r2SCAN meta-GGA gives an O vacancy with added NH near the a-HfO2/a-In2O3 interface (0.0 Å into the amorphous HfO2 from interface 1) (remark: one site in one model; a lower structure may be missing; the passivant doesn't stay bonded at the defect; includes a wider rearrangement of the stack; its depth differs with its charge; not checked against measurements) an E_bind(NH) (relative to the isolated radical, Fermi energy at the VBM of amorphous In2O3, positive if exothermic) of 3.71 eV and a binding energy with respect to the gas-phase NH radical (positive when bound) for a Fermi level in the middle of the amorphous In2O3 band gap of 2.72 eV.